HSE06@PBE gives rhombohedral Al$_2$GaInSe$_6$ in R3 ([11$\bar{2}$0] axis strained uniaxially by -1%) (remark: doubtful: the step to a band edge, which was taken from another method's bands, may not hold here) a calculated smallest direct gap of 1.109 eV. PBEsol predicts that a sheet of MoW$_2$S$_4$Se$_2$ (remark: doubtful) has an ionization energy of 5.9 eV. PBE gives MgHf2O5 in Cmcm (+2.25% uniaxial strain along [001]) (remark: doubtful) a hole mass (harmonic mean over directions) of 1.134 m_e. r²SCAN+D4 predicts that TlGaSSe in P-6m2 has a mean electron effective mass of 0.09 m_e. PBE gives Ir3AgCu4Al8 in Cm (+0.5% biaxial strain in the (100) plane) a longest distance from Al to its first shell of neighbours of 3.157 Å and a strain normal to the (100) plane of -0.386 %. GW (G₀W₀@PBEsol) predicts that HfTi3O8 in P-4m2 has a calculated band gap of 3.7 eV. PBE gives trigonal lanthanum lutetium oxide in P3m1 (remark: without LO-TO splitting) a highest zone-center phonon frequency of 512 cm-1. PBEsol gives monoclinic WHfO$_5$ in Pm a formation energy of -2.7 eV/atom. PET-OMat-S (machine-learned potential) gives orthorhombic BiPbMnBa in Imm2 (remark: doubtful: it relaxed to a cell whose proportions differ from the given one's by over 8%) a bulk modulus of 30 GPa. HSE06@PBE gives monoclinic Cd$_4$SeTe$_3$ in Pm a calculated band gap of 1.2 eV. LDA gives a sheet of Bi2Te2Se (-0.8% biaxial strain in its plane) (remark: doubtful: the k-points may have missed a band edge, or a crossing of bands) an ionization energy of 5.4 eV. LDA predicts that Sn2SrCaZr4O12 in I4/mmm has a hole mass (harmonic mean over directions) of 1.158 m_e. PBEsol predicts that rhombohedral RuSnAs$_2$ in R3m (pressure: 1 GPa) has a volume of 23 Å³/atom. PBEsol predicts that IrCu2Al3 in Fmm2 has a density of states within about 0.2 eV of the Fermi level of 0.327 states/eV per atom. MACE-MPA-0 (machine-learned potential) predicts that Mn2SmSi2 in I4/mmm (-3% (001) biaxial strain, out-of-plane dimension fixed) (remark: without LO-TO splitting) has a highest zone-center phonon frequency of 373 cm-1. PBE gives a sheet of MoTiTe$_4$ (remark: doubtful) a work function of 4.8 eV. PBEsol predicts that tetragonal AgLiBaGeSe$_4$ in I$\bar{4}$ ([001] axis strained uniaxially by +1%) has a volume of 25 Å³/atom. LDA gives a sheet of SnSSe (remark: doubtful) an ionization energy of 6.0 eV. r2SCAN predicts that monoclinic VNbO$_5$ in Cm ((001)-plane biaxial strain: -2.4%) (remark: doubtful) has a hole mass (harmonic mean over directions) of 2.120 m_e and an energy relative to the unstrained cell of 15.04 meV/atom. r2SCAN predicts that triclinic VTl$_2$I$_6$O$_{18}$ in P$\bar{1}$ has a net magnetic moment of 0.0 μB/atom. As measured, LiNbO3 (R3c) has a formation enthalpy of -1338 kJ/mol. PBEsol gives ilmenite lithium metaniobate a formation energy of -2.7 eV/atom. PBE+D3(BJ) predicts that trigonal ReMo$_2$SnS$_8$ in P3m1 has a volume of 18 Å³/atom. PBEsol gives tetragonal Al$_2$CuNi in P4/mmm a density of 5.977 g/cm³, a mean distance to the nearest neighbour of 2.514 Å, a lattice constant a of 4.103 Å, a lattice constant c of 2.908 Å and a mean distance from the Ni site to its 8 nearest neighbours of 2.514 Å. PBEsol predicts that orthorhombic Zn$_2$Hg$_3$Cd$_3$Se$_8$ in Cmm2 (remark: without LO-TO splitting) has a highest zone-center phonon frequency of 211 cm-1.